Simulation summary

Si28B24N54C8H10 model of amorphous SiBCN with 8 at.% hydrogen, reaction B-N + CH3OH → B-OCH3 + H-N of one molecule with one B-N bond, at one 1.44 Å bond picked as typical, with the attacked B bonded to 2 N and 1 C, and the leaving N to 2 B and 1 Si at angles of 117° and 121° to the bond, at the transition state by r2SCAN+rVV10 (remark: the glass is a bond-switching model; the attacked bond doesn't fully break) -> Bader charge of the attacked B 2.22 e, Bader charge of the leaving N -2.15 e, Bader charge of the molecule's O -1.30 e, Bader charge of the transferred H 0.54 e
4-atom Pt cluster on the β-Si3N4(10-10) surface terminated by 4.5 NH2 and 4.5 NH per nm², non-reacted adsorption configuration by DFT-PBEsol (remark: the same calculation in r2SCAN+rVV10 missed its lab check; rests on an intact structure that is metastable against reacting with the surface; the flat form isn't level) -> energy of the heaped or upright form less the flat-lying form -0.15 eV
aqueous cleavage of the Ga-O bond of Ga(OH)2(H2O)-OSn(OH)3 (a cluster model of an oxide of In, Ga, Zn or Sn, such as IGZO or ITO) by H2O2 (keeping its O-O bond), extra explicit waters: 3, etchant: 1 M, path: new group binds to the metal first by r2SCAN-D4/SMD//B3LYP-D4 (remark: this method missed its lab check; the metal has fewer neighbors than in many solids, so may react far more easily than its film; the metal may hold too few waters; ωB97M-V's barriers on metals are below measured ones; forms with a further bridge, which can be much lower, were left out) -> Gibbs energy barrier at 25 °C (largest rise from the reactants or any minimum reached first) 41.5 kJ/mol, log10 of the Eyring rate per bond in s⁻¹ (25 °C, 1 mol/L of etchant) 5.5
silicon (111) surface, initially bare with a (2×2) adatom and rest-atom structure, with 15.6 × 10¹⁴ Br atoms/cm² adsorbed, removal of one surface atom as SiBr2(g), lateral cell area of 1.53 nm² by r2SCAN+rVV10 (remark: not checked against measurements; a rebuilt layer, which a real surface needn't reach; an upper bound) -> removal energy (at the easiest site found, with any ligands taken from the surface) 1.95 eV
amorphous In-Ga-Zn oxide (In:Ga:Zn = 4:1:1), O atom (bonded to 2 In and 1 Zn; 3.14 Å from the defect) at an O vacancy holding two H (charge 0; as two H on metals; the missing O was bonded to 3 In and 1 Zn; nearest metals In at 2.2 Å, Zn at 2.2 Å, In at 2.3 Å, In at 2.5 Å and Ga at 3.2 Å) by DFT (r2SCAN) (remark: not checked against measurements; a learned potential made the glass; with the core hole its sign may differ) -> initial-state O 1s binding-energy shift (relative to its element's mean in the defect-free film) -0.64 eV, initial-state O 1s binding-energy shift (relative to the same atom without the defect) 0.12 eV
wurtzite AlN with In replacing Al at the 180° domain wall on (21-30), kinked IDB*, kink spacing 2½ cells, migrating by kink motion, charge state 0, one defect per 123 Å² of wall by PBEsol on r2SCAN+rVV10 geometries (remark: not checked against measurements) -> binding energy to the wall (positive if they attract) 0.019 eV, size of its energy difference between the two domains 0.000 eV
H2F3⁻-induced Si–O scission of Si(NH2)2(OH)-OSiH3 (SiON cluster model) in water, 3 extra explicit H2O, [etchant] = 1 M, associative pathway by ωB97M-V/SMD//B3LYP-D4 (remark: this method missed its lab check) -> Gibbs energy of the reactant complex relative to the separated reactants (25 °C) 4.0 kJ/mol, Gibbs energy of the first transition state relative to the separated reactants (Si-F forms, 25 °C) 28.3 kJ/mol, Gibbs energy of the first intermediate relative to the separated reactants (adduct, 25 °C) -42.2 kJ/mol, Gibbs energy of the second transition state relative to the separated reactants (H transfer, 25 °C) -7.9 kJ/mol, Gibbs energy of the second intermediate relative to the separated reactants (adduct, 25 °C) -35.6 kJ/mol, Gibbs energy of the third transition state relative to the separated reactants (Si-F forms, 25 °C) -17.2 kJ/mol
amorphous mixed oxide of indium, gallium and zinc in the atomic proportions 2:1:2, H atom (of a hydroxyl; nearest O at 1.004 and 1.64 Å; its O has Ga at 1.96 Å (which has 5 O), In at 2.26 Å (6 O), In at 2.26 Å (6 O)) at interstitial H (charge +1; as a hydroxyl; nearest metals Ga at 2.5 Å, Ga at 2.5 Å, Zn at 2.6 Å, In at 2.7 Å and In at 2.7 Å) by LAK on r2SCAN geometries (remark: such values missed their lab check, which had only other elements; a learned potential made the glass; includes a lasting rearrangement of the glass) -> quadrupole coupling C_Q of ²H 0.181 MHz, field-gradient asymmetry η 0.04
cubic Y2O3 (space group No. 206), Sb on the Y site (Sb_Y), charge +1, spin 1/2, on the Y site with 6 O at a mean 2.28 Å, about C3 symmetry, nucleus: Sb with 6 O at 2.12 to 2.22 Å, part of the defect and with the most spin by PBEsol on HSE06 geometries (remark: this charge is never the stable one) -> quadrupole coupling eQVzz/h of ¹²¹Sb -47.9 MHz, net spin on the atom (in its Voronoi cell) 0.246 electrons
c-BN, C–C defect pair (C_B–C_B), charge +1, spin 1/2, about Cs symmetry, nucleus: N with 1 C at 1.45 Å and 3 B at 1.57 to 1.60 Å, 1.45 Å from the atom with the most spin by DD-PBE0 on HSE06 geometries -> isotropic ¹⁴N hyperfine coupling a -5.78 MHz, axial ¹⁴N hyperfine coupling b (A∥ = a + 2b) 1.29 MHz, quadrupole coupling eQVzz/h of ¹⁴N 2.41 MHz, net spin on the atom (in its Voronoi cell) 0.009 electrons
amorphous Ga-Zn mixed oxide with a molar Ga-to-Zn ratio of 1:1, O atom (bonded to 1 Ga and 2 Zn; 3.86 Å from the defect) at interstitial H (charge +1; as a hydroxyl; nearest metals Ga at 2.3 Å, Zn at 2.4 Å, Zn at 2.5 Å, Ga at 2.7 Å and Ga at 2.8 Å) by DFT (r2SCAN) (remark: such values missed their lab check; a learned potential made the glass) -> quadrupole coupling C_Q of ¹⁷O 5.01 MHz, field-gradient asymmetry η 0.56
amorphous In-Zn mixed oxide with a molar In-to-Zn ratio of 1:5, O atom (neighbours Zn at 1.91 Å (which has 4 O), Zn at 1.94 Å (4 O), Zn at 2.00 Å (4 O), Zn at 2.01 Å (3 O); 2.55 Å from the defect) at interstitial H (charge -1; as H on metal; nearest metals Zn at 1.7 Å, Zn at 1.8 Å, Zn at 2.2 Å, Zn at 2.7 Å and Zn at 2.7 Å) by DFT (r2SCAN) (remark: such values missed their lab check; a learned potential made the glass; usually not the lowest form at this charge) -> quadrupole coupling C_Q of ¹⁷O -2.62 MHz, field-gradient asymmetry η 0.20